Zr₂AuAl intermetallic (I4/mmm); MACE-MPA-0 (machine-learned potential); lowest optical phonon at the zone centre (negative if imaginary) 83.42 cm⁻¹
carbon oxysulfide (COS) (R3m), at 4.5 GPa; HSE06+D3; lowest optical phonon at the zone centre (negative if imaginary) 159.2 cm⁻¹
NbSi₇C₃Ge₅ (R3m); PET-MAD-S 1.6 (machine-learned potential); lowest optical phonon at the zone centre (negative if imaginary) 38.00 cm⁻¹
Sn₄MgS₂Te₃ (I4/mmm); PBEsol; lowest optical phonon at the zone centre (negative if imaginary) -88.36 cm⁻¹
RhPt3 (Pm-3m), +2.4% biaxial strain in the (001) plane; PBEsol; lowest optical phonon at the zone centre (negative if imaginary) 113.2 cm⁻¹
C9H5N (P-1), at 1 GPa; r2SCAN+D3(BJ); lowest optical phonon at the zone centre (negative if imaginary) 34.34 cm⁻¹
CoLaGeN (P4/nmm); MACE-MPA-0 (machine-learned potential); lowest optical phonon at the zone centre (negative if imaginary) 80.13 cm⁻¹
Zn₄Hg₂S₃Se₃ (P3m1); MACE-MPA-0+D3(BJ) (machine-learned potential); lowest optical phonon at the zone centre (negative if imaginary) 18.95 cm⁻¹
NbMoCo₈Al₂ intermetallic (P3m1); PBEsol; lowest optical phonon at the zone centre (negative if imaginary) 56.35 cm⁻¹
LiLa2NbO6 (P21/c); SevenNet-0 (machine-learned potential); lowest optical phonon at the zone centre (negative if imaginary) 60.20 cm⁻¹
Sc₃Hf₂TaPt₆ intermetallic (Cmmm); PBEsol; lowest optical phonon at the zone centre (negative if imaginary) -35.20 cm⁻¹
SnScIO₆ (P312); MACE-MPA-0 (machine-learned potential); lowest optical phonon at the zone centre (negative if imaginary) -125.1 cm⁻¹
zinc iron sulfide ZnFe₃S₄ (P4̄3m); MACE-MPA-0 (machine-learned potential) (remark: not the ground state); lowest optical phonon at the zone centre (negative if imaginary) 82.51 cm⁻¹
barium nickel phosphide Ba₂Ni₃P₃ (Immm); MACE-MPA-0 (machine-learned potential); lowest optical phonon at the zone centre (negative if imaginary) 18.50 cm⁻¹
Ag2AuSbTe4 (I-42m); MACE-MPA-0 (machine-learned potential); lowest optical phonon at the zone centre (negative if imaginary) 26.14 cm⁻¹
Ta₅WCr₄ intermetallic (P4/mmm); MACE-MPA-0 (machine-learned potential); lowest optical phonon at the zone centre (negative if imaginary) 43.97 cm⁻¹
RhCu₅ intermetallic (Cmmm); PBEsol; lowest optical phonon at the zone centre (negative if imaginary) 145.3 cm⁻¹
lithium scandium oxide (LiScO₂) (R3̄m); rigid-ion Morse (force field); lowest optical phonon at the zone centre (negative if imaginary) -98.02 cm⁻¹
Fe₅PtPd₄ intermetallic (Cmmm); MACE-MPA-0 (machine-learned potential); lowest optical phonon at the zone centre (negative if imaginary) 79.84 cm⁻¹
ZrFeGa₅ intermetallic (P4/mmm); PET-OMat-S (machine-learned potential); lowest optical phonon at the zone centre (negative if imaginary) 92.22 cm⁻¹
Ni₃Co₄ intermetallic (I4/mmm); MEAM (force field); lowest optical phonon at the zone centre (negative if imaginary) 128.1 cm⁻¹
hafnium copper nickel germanide Hf₄CuNi₃Ge₈ (I4̄2m); PET-OMat-S (machine-learned potential); lowest optical phonon at the zone centre (negative if imaginary) 84.04 cm⁻¹
C₆H₆N₂O₂ (Pna2₁); PET-OMat-S+D3(BJ) (machine-learned potential); lowest optical phonon at the zone centre (negative if imaginary) 41.90 cm⁻¹
Ag₂NiSn intermetallic (P4/nmm); PBEsol; lowest optical phonon at the zone centre (negative if imaginary) 75.24 cm⁻¹
calcium sulfide Ca₄S₃ (R3̄m); LDA; lowest optical phonon at the zone centre (negative if imaginary) 76.53 cm⁻¹
C₆H₃Cl₂NO₂ (P2₁/m), at 2 GPa; rVV10; lowest optical phonon at the zone centre (negative if imaginary) 27.17 cm⁻¹
TaIrCoCu intermetallic (F4̄3m); MACE-MPA-0 (machine-learned potential); lowest optical phonon at the zone centre (negative if imaginary) 143.8 cm⁻¹
Mo₃Co₃Pt₂ intermetallic (Pmm2); EAM (force field); lowest optical phonon at the zone centre (negative if imaginary) 53.57 cm⁻¹
PdAu₂AgIn₂ intermetallic (R3m); PET-OMat-S (machine-learned potential); lowest optical phonon at the zone centre (negative if imaginary) 48.37 cm⁻¹
CaNb₂In₄ intermetallic (I4/mmm); HISS; lowest optical phonon at the zone centre (negative if imaginary) 81.31 cm⁻¹
Ti₂Fe₃Al intermetallic (P4/mmm); PBEsol; lowest optical phonon at the zone centre (negative if imaginary) 133.1 cm⁻¹
C₁₀H₁₆N₄O₄ (P2₁/c); rVV10; lowest optical phonon at the zone centre (negative if imaginary) 22.89 cm⁻¹